Computed values

compound	symmetry	method	remark	ΔE_mix vs. Pm-3m NbLi and Pm-3m TiLi [meV per atom]
TiNbLi2	P4/mmm	DFT-PBE	doubtful: the cell and its end members may not have kept one structure	-15.86